Computed values

Crystal, Symmetry, Case, Theory, Result
Sr2ErPt4Si3, "P-4m2, No. 115", -, DFT-PBEsol, max. atomic spin moment ms 2.549 μ_B
cobalt metagermanate (CoGeO3), "R32, No. 155", FM spin arrangement, rSCAN, net magnetization 0.6 μB per atom